Calculated properties

## Si at the Σ5 (210)[001] symmetric tilt grain boundary in bcc W, 1.11 solute atoms per nm²
DFT (PBEsol) results
remark: the same calculation in r2SCAN missed its lab check
segregation energy from its most stable site in bulk W (negative if bound) (most stable site): -2.06 eV